Crystal & Symmetry & System & Theory & Remark & Surface energy per unit area [J m⁻²] \\
\hline
(100) orthorhombic inverse perovskite Sr$_{3}$SiO surface & - & - & r2SCAN+rVV10 & - & 0.76 \\
(210) trirutile CuTa$_{2}$O$_{6}$ surface & - & - & r²SCAN & may be polar & 1.15 \\
(001) Ba$_{5}$Ag$_{2}$Bi surface & I4/mcm & - & r²SCAN & - & 0.38 \\
MgHgGe2P4 & I-4 & (001) surface & r²SCAN & may be polar & 0.81 \\